Computed values

Calculations on Tl$_{2}$CdO$_{4}$ (space group Fd-3m) with r²SCAN yield a volumetric mass density of 9.11 g cm⁻³, a ΔE vs. competing phases of 8 meV per atom, a cohesive energy of the solid of 3.28 eV per atom and a density of states at the Fermi level of 0.01 per eV per atom. Calculations on V2O3 (space group C2/c) with r2SCAN+U+rVV10 yield a volumetric mass density of 4.93 g cm⁻³ and a ΔE vs. competing phases of -42 meV per atom. As measured, V2O3 (R-3c) has a density of 4.87 g/cm³ (293 K).